Simulation summary

CuTa2O6 (space group P-421m) was studied in TPSSh (remark: doubtful: it includes the strain energy of another functional's geometry), where its E − E(P42/mnm ordering) equals 1.756 meV atom⁻¹.
Within HSEsol, Ru2VO6 (space group P-421m) (remark: doubtful: it includes the strain energy of another functional's geometry) is found to have an E − E(P42/mnm ordering) of -33.72 meV atom⁻¹.